r²SCAN+rVV10 run on BiKPb2Se4 in C2/m finished: theoretical VBM–CBM gap = 1.00 eV
r²SCAN+rVV10 run on VO2F·H2O in P1 finished: theoretical VBM–CBM gap = 2.07 eV
PBEsol run on AlY3 in Pm-3m finished: theoretical VBM–CBM gap = 0.00 eV
HSE06 run on Bi4LiNa3Se8 in R-3m finished: theoretical VBM–CBM gap = 1.68 eV
r²SCAN run on Fe6Re5W2 in R-3m finished: theoretical VBM–CBM gap = 0.00 eV
HSE06 run on barium fluosilicate in R-3m finished: theoretical VBM–CBM gap = 10.30 eV
HSE06 run on As12Ge31 in R32 finished: theoretical VBM–CBM gap = 1.57 eV
HSE06 run on AgF4Y in P3 finished: theoretical VBM–CBM gap = 4.73 eV
r²SCAN run on CaS2Se2Sn2Sr in I4/mmm (remark: without spin-orbit coupling) finished: theoretical VBM–CBM gap = 0.00 eV
HSE06 run on Bi2HfNa2O10Ti2 in P21/c finished: theoretical VBM–CBM gap = 3.85 eV
HSE06 run on F12Mg3Rh2 in P-421m finished: theoretical VBM–CBM gap = 3.36 eV
r²SCAN+rVV10 run on Mg3ZnSb2N6 in P21 finished: theoretical VBM–CBM gap = 1.54 eV